Calculated properties

Q: What does optB88-vdW//rev-vdW-DF2 give for CH2NCH2(ads) → CH2NCH(ads) + H(ads) on Si-terminated tetragonal WSi2(112) (remark: not checked against measurements)?
A: The reaction energy (each species adsorbed separately) is 0.27 eV.

Task: estimate the RPBE//r2SCAN+rVV10 result for the reaction SiCl2(g) + Cl* → SiCl3* (insertion in a surface bond) at a surface Sn atom next to Ge on Cl-covered Ge(001)-2×1 (2.56 nm² cell) (remark: not checked against measurements).
Answer: reaction energy (from the separated reactants to the product) -1.13 eV

Q: What does RPBE//rev-vdW-DF2 give for the splitting of surface-bound HF into adsorbed fluorine and hydrogen atoms on W(110) (remark: not checked against measurements)?
A: The reaction energy (each species adsorbed separately) is -1.44 eV.

Task: estimate the RPBE//rev-vdW-DF2 result for F atom transfer from adsorbed CH3F to the Al-terminated RuAl(100) surface, leaving CH3* (remark: not checked against measurements).
Answer: reaction energy (each species adsorbed separately) -2.79 eV